DFT results

PbCo$_{7}$ in I4/mmm, tetragonal by EAM (force field) -> volume per atom 13.4 Å3/atom
MoW$_{3}$O$_{12}$ in I4mm, tetragonal, biaxially strained by +2% in the (110) plane by r²SCAN -> volume per atom 14.4 Å3/atom
Bi$_{2}$AuF$_{8}$ in C2/m, monoclinic by PBEsol -> volume per atom 14.2 Å3/atom
Ga4Al2As3Sb3 in P3m1, -3% biaxial strain in the (0001) plane by MACE-MPA-0 (machine-learned potential) -> volume per atom 25.5 Å3/atom
PtCoLa$_{2}$O$_{6}$ in P2$_{1}$/c, monoclinic, non-spin-polarized by PBEsol -> volume per atom 12.0 Å3/atom
InAl2B2As5 in P1, P1 order with 50% unlike pairs by PBEsol -> volume per atom 19.7 Å3/atom
HfLi$_{2}$K$_{2}$S$_{4}$ in C2/m, monoclinic by r²SCAN -> volume per atom 21.3 Å3/atom
Al2W3Ni in C2, at 8 GPa by HSEsol -> volume per atom 13.9 Å3/atom
Al$_{8}$Fe$_{4}$Zr in I4/mmm, tetragonal, P = 5 GPa by HISS (remark: doubtful) -> volume per atom 14.2 Å3/atom
AcCd2BiO6 in R3, -3.6% biaxial strain in the (0001) plane by r²SCAN -> volume per atom 14.9 Å3/atom
SeBr3 in Cm, at 1 GPa by HSE06+D3 -> volume per atom 30.5 Å3/atom
AlIn$_{2}$Sb$_{3}$ in I4/mmm, tetragonal by PBEsol -> volume per atom 26.0 Å3/atom